Na3AgAl2B2S8 (space group C2); MACE-MPA-0 (machine-learned potential); elastic Debye temperature 342.7 K
Ta4Pt (space group P-1); r²SCAN; elastic Debye temperature 274.7 K
La12PdAuIn4 (space group P-62m); HISS; elastic Debye temperature 161.0 K
LaZn2GeC (space group Cmcm); PET-OMAD-S (machine-learned potential); elastic Debye temperature 307.9 K
ordered Hg0.75Cd0.25Te (space group Pc); Stillinger-Weber (force field); elastic Debye temperature 149.3 K
Sc4PS2 (space group Cmcm); MACE-MPA-0 (machine-learned potential); elastic Debye temperature 456.7 K
ordered MgS0.6Te0.4 (space group Immm); GGA-PBEsol; elastic Debye temperature 399.6 K
BaSiTe3 (space group P-1); GGA-PBEsol; elastic Debye temperature 134.9 K